With HSE06 hybrid DFT, we obtain for Sr3MoO6 [R-3] a calculated E_g^dir of 3.94 eV. Calculations on NASICON-type CsHf₂(PO₄)₃ with GLLB-SC yield a calculated difference between the direct and fundamental band gaps (GLLB-SC) of 0.00 eV.